Simulation summary

formula & case & method & remark & kinetic energy of the scattered Xe [eV] & fraction of incident energy retained by the reflected Xe [%] & outgoing angle of the reflected xenon atom with respect to the surface normal [°] & deflection angle of the reflected Xe from its incoming direction [°] \\
\hline
clean Pt(111) & one impact of a neutral 14.3 eV Xe atom, 45° off normal, 0 K slab, initial line of flight 0.92 and 1.05 Å from two outermost-layer Pt atoms & r²SCAN molecular dynamics & not checked against measurements; one trajectory, not a mean & 6.53 & 45.7 & 52 & 83 \\